First-principles data

formula  space group  functional  result  lab value
SrScIn  P4/nmm  r2SCAN meta-GGA  reflectivity for light of wavelength 450 nm 50 %; reflectivity for light of wavelength 550 nm 45 %; reflectivity for light of wavelength 633 nm 47 %; reflectivity for light of wavelength 650 nm 47 %  -
NaPu2F7  R-3m  r2SCAN meta-GGA  magnitude of the spin contribution to the plutonium magnetic moment in the presence of SOC 4.15 Bohr magnetons  -
MnFeZnGa  I-4m2  r2SCAN meta-GGA  average Bader volume of Mn 11.9 Å^3; average Bader volume of Fe 12.8 Å^3; average Bader volume of Zn 13.0 Å^3; average Bader volume of Ga 14.5 Å^3  -
Sc3Zr  Pmm2  r2SCAN meta-GGA  distance between the nearest scandium and zirconium atoms 3.20 Å; shortest Sc–Sc distance 3.22 Å  -
Co(ClO4)2 (cobalt(II) perchlorate)  R-3  r2SCAN+rVV10  energy above the hull (EAH) 195 meV atom⁻¹; cohesive energy 2.96 eV/atom; ρ 3.11 g cm⁻³  Co(ClO4)2 (R-3m): density = 2.95 g/cm³
KYb2F7  Cmmm  r2SCAN meta-GGA  depth of the opposite-spin VBM below the overall VBM 1.01 eV; energy of the other spin channel's band edge above the conduction band minimum 4.58 eV  -
TlAc2US6  R3  r2SCAN+rVV10  magnetic moment per atom 0.00 μB/atom  -
Sc3N2S  P-3m1  r2SCAN meta-GGA  Sc 3d PDOS at E_F (states/eV/Sc atom) 0.35; N 2p PDOS at E_F (states/eV/N atom) 0.028; S 3p PDOS at E_F (states/eV/S atom) 0.039  -
C40H32N2O4  P-1  r2SCAN+rVV10  2p orbital population per C atom (occupied states) 2.8; normalized first moment of the occupied C 2p projected density of states about the VBM -4.31 eV; 1s orbital population per H atom (occupied states) 0.7; normalized first moment of the occupied H 1s projected density of states about the VBM -5.48 eV; 2p orbital population per O atom (occupied states) 4.7; normalized first moment of the occupied O 2p projected density of states about the VBM -3.29 eV  -
ScTiCo4  F-43m  r2SCAN meta-GGA  ε″ (interband, 0.5 eV) 69; ε″ (interband, 0.75 eV) 65; ε″ (interband, 1 eV) 58; ε″ (interband, 1.25 eV) 42; ε″ (interband, 1.5 eV) 35; ε″ (interband, 2 eV) 25  -
LaAcO2Se  I4mm  r2SCAN shifted to the HSE06 gap  photon energy hν at the 1 per micron onset of direct absorption 3.60 eV; calculated optical absorption onset relative to E_g 0.13 eV; photon energy hν at the 10 per micron onset of direct absorption 3.90 eV; optical absorption coefficient for vertical transitions at a wavelength of 589 nm 0.00 per μm; η_max of an ideal 0.5 μm thick solar cell (direct transitions only) 0.8 %  -
Ca3Fe2Ge7  Cmmm  r2SCAN meta-GGA  zz component of the Fe electric-field-gradient tensor in its principal axis system 2.38 ×10²¹ V/m²; quadrupole asymmetry parameter for iron 0.53  -
V5Mn4Pd  P4/mmm  r2SCAN meta-GGA  V 3d PDOS at E_F (states/eV/V atom) 0.83; Mn 3d PDOS at E_F (states/eV/Mn atom) 0.37; Pd 4d PDOS at E_F (states/eV/Pd atom) 0.45  -
MgPdAgIn  F-43m  r2SCAN meta-GGA  average Mg Bader charge 1.60 e; average Pd Bader charge -1.16 e; average Ag Bader charge -0.69 e; average In Bader charge 0.25 e  -
Sc2GeO5  C2/c  GW (G0W0@r2SCAN)  calculated band gap 7.12 eV  -
Y8C3OS4  R-3m  r2SCAN meta-GGA  zz component of the C electric-field-gradient tensor in its principal axis system -0.33 ×10²¹ V/m²; quadrupole asymmetry parameter for carbon 0.45; zz component of the O electric-field-gradient tensor in its principal axis system -0.02 ×10²¹ V/m²  -
LaZnSbO  P4/nmm  r2SCAN meta-GGA  distance between the nearest lanthanum and oxygen atoms 2.41 Å; distance between the nearest zinc and antimony atoms 2.71 Å  -
FeSe2O5  C2/c  r2SCAN+U  distance between the nearest selenium and oxygen atoms 1.66 Å; distance between the nearest iron and oxygen atoms 2.12 Å  -
C18H22N2O4  P-1  r2SCAN+rVV10  average C Bader charge 0.30 e; average H Bader charge 0.10 e; average O Bader charge -1.26 e; average N Bader charge -1.36 e  -
La4YAu5  P4/mmm  r2SCAN meta-GGA  5d orbital population per Au atom (occupied states) 9.6; normalized first moment of the occupied Au 5d projected density of states about E_F -4.88 eV  -
CaH4P2O8 (monocalcium phosphate)  P-1  HSE06 hybrid DFT  calculated band gap 7.72 eV  -
Ag5Zn2Ga2  P-1  r2SCAN meta-GGA  ε″ (interband, 0.5 eV) 114; ε″ (interband, 0.75 eV) 72; ε″ (interband, 1 eV) 49; ε″ (interband, 1.25 eV) 35; ε″ (interband, 1.5 eV) 26; ε″ (interband, 2 eV) 18  -
Sr2CuIn3  Cm  r2SCAN meta-GGA  3d orbital population per Cu atom (occupied states) 9.8; normalized first moment of the occupied Cu 3d projected density of states about E_F -2.69 eV; 5s orbital population per In atom (occupied states) 1.3; normalized first moment of the occupied In 5s projected density of states about E_F -5.45 eV; 5p orbital population per In atom (occupied states) 2.6; normalized first moment of the occupied In 5p projected density of states about E_F -2.02 eV  -
Sr2CaLaS4  P2/m  r2SCAN+rVV10  magnitude of C_Q(La) 7.42 MHz; highest-frequency La NQR line 1.46 MHz  -